When a Si atom (bonded to 1 H at 1.48 Å and 3 C at 1.84 to 1.88 Å; bonded to the added H; 0.9 Å into the 4H-SiC from the interface at the Si face (0001) of 4H-SiC) at interstitial H (charge +1; 0.6 Å into the amorphous SiO2 from the interface at the Si face (0001) of 4H-SiC) in a stack of SiO₂/4H-SiC (polar faces) is calculated with HSE06 hybrid DFT (remark: one small model of the interface), the intrinsic-atomic-orbital (IAO) charge of Si (ground state) is 0.97 e.
We ran HSE06 hybrid DFT on a Si atom (bonded to 4 Si at 2.35 to 2.51 Å; 4.2 Å from the defect's centre; 6.7 Å into the Si from the interface) at interstitial H (charge -1; 9.1 Å into the Si from the interface) in a stack of model 2 of the SiO₂/Si(001) interface (remark: one small model of the interface) and found that its intrinsic-atomic-orbital (IAO) charge of Si (ground state) is -0.12 e.